Crystal & Space group & Case & Method & Remark & Result \\
\hline
monoclinic ZrHfO4 & Pc, No. 7 & hydrogen interstitial defect next to a tungsten atom occupying a hafnium lattice site, an ordered alloy, in its lowest form at each charge & DFT-HSE06 & the supercell may bias an open shell's anisotropy; not checked against measurements & Fermi level above EV at which the stable charge state changes between 0 and -1, for a hydrostatic volume change of -1.5% 4.259 eV; Fermi level above EV at which the stable charge state changes between 0 and -1, for a hydrostatic volume change of +1.5% 4.053 eV; (0/-1) charge transition level above the VBM at -2% biaxial strain in the (001) plane 4.090 eV; (0/-1) charge transition level above the VBM at +2% biaxial strain in the (001) plane 4.129 eV; defect level E(0/-1) − Ev, uniaxially stressed along [100] to -1% strain 4.134 eV; defect level E(0/-1) − Ev, uniaxially stressed along [100] to +1% strain 4.175 eV \\
low-density non-crystalline InGaZnO4 (mass density 5.53 g/cm³) & - & Ga atom (bonded to 5 O; to 4 O without the defect; 2.38 Å from the defect) at interstitial H (charge -1; as a hydroxyl; nearest metals Ga at 2.4 Å, In at 2.8 Å, In at 2.8 Å, Ga at 2.9 Å and Zn at 2.9 Å) & LAK on r²SCAN geometries & such values missed their lab check; a learned potential made the glass; it may ionize in a larger cell; metals trap two of the electrons, and in HSE06 such forms are almost never as stable as charge +1; includes a lasting rearrangement of the glass & C_Q(⁷¹Ga) 21.0 MHz \\